Calculated properties

PW91 run on HfTi2Ta3N6 (space group Pmm2), +1.5% uniaxial strain along [001], other dimensions held finished: density of states within about 0.4 eV of the Fermi level = 0.424 states/eV per atom
SCAN run on MnPtSe2 (space group P-3m1) finished: density of states within about 0.4 eV of the Fermi level = 0.599 states/eV per atom, largest spin moment on one atom = 4.097 μB
BLYP+SOC run on GeSiCSn (space group P3m1) finished: density of states within about 0.4 eV of the Fermi level = 0.290 states/eV per atom
PBEsol run on VEuS4 (space group I4_1/amd, No. 141) (remark: doubtful) finished: density of states within about 0.4 eV of the Fermi level = 0.828 states/eV per atom, spin polarisation near the Fermi level = 88.59 %
r2SCAN run on NbTi2TaSi8 (space group Amm2, No. 38) finished: density of states within about 0.4 eV of the Fermi level = 0.369 states/eV per atom
PBEsol run on NiMo6S8 (space group R-3, No. 148), at a pressure of 4 GPa finished: density of states within about 0.4 eV of the Fermi level = 0.630 states/eV per atom, spin polarisation near the Fermi level = -5.77 %, largest spin moment on one atom = 0.141 μB
rSCAN run on SnGe2Sb2S6 (space group R3m, No. 160) finished: density of states within about 0.4 eV of the Fermi level = 0.147 states/eV per atom
revTPSS run on PbTlMg10 (space group C2, No. 5) finished: density of states within about 0.4 eV of the Fermi level = 0.412 states/eV per atom
LDA run on Ta2Nb3V2C7 (space group R3m, No. 160), ε_[0001] = -3%, uniaxial finished: density of states within about 0.4 eV of the Fermi level = 0.415 states/eV per atom
PBEsol run on Y166 (space group P6/mmm, No. 191) (remark: doubtful: the average over energy may be far from the value at the Fermi level itself, and can even change the other way) finished: density of states within about 0.4 eV of the Fermi level = 0.562 states/eV per atom, spin polarisation near the Fermi level = -10.27 %
SCAN run on Cu5In3O4 (space group Cm, No. 8) (remark: doubtful) finished: density of states within about 0.4 eV of the Fermi level = 0.194 states/eV per atom
PBEsol run on Ni3Sb2PBr (space group C2), +2.25% uniaxial strain along [100] finished: density of states within about 0.4 eV of the Fermi level = 0.518 states/eV per atom